At the DFT (LDA) level, the (010) surface of Nb5Co [Cmmm] (13.3 Å film) shows a computed Eg of 0.0 eV.